{"formula": "Fr2RbRuF6", "sg": "Fm-3m", "xc": "HSE06", "calculated band gap [eV]": 2.7}
{"formula": "Mn7EuO12", "sg": "Im-3", "xc": "r²SCAN+U", "states at the Fermi level [per eV per atom]": 0.36}